Computed values

According to DFT-r2SCAN, ordered Ga0.5Al0.5P0.75Sb0.25 [P3m1, #156] has a minimum optical phonon frequency ω_min at the Γ point (imaginary modes negative) of 49.69 cm^-1, an average lattice thermal conductivity at 300 K of 30.09 W/(m K), a κ_lat ⊥ c at 300 K of 37.42 W/(m K), a c-axis lattice thermal conductivity at 300 K of 15.42 W/(m K) and an isotopically pure lattice thermal conductivity κ_pure at 300 K, averaged over x, y and z of 30.73 W/(m K).
According to DFT (LDA), GaIrCa2N [P4/mmm, #123] has an average volume per atom of 17.9 Å³/atom.
According to DFT-r2SCAN, MgSrBaAs2 [Cmc2_1, #36] (at 1 GPa) has a minimum optical phonon frequency ω_min at the Γ point (imaginary modes negative) of 65.08 cm^-1, an orientationally averaged electronic relative permittivity εr,∞ of 7.768 and a static refractive index n(0) averaged over directions of 2.787.
According to DFT-r2SCAN, SrRbSbCl6 [P312, #149] (on the lattice of RbCaSbCl6) (remark: without LO-TO splitting) has a highest phonon wavenumber at q = 0 (without LO–TO splitting) of 249 cm^-1.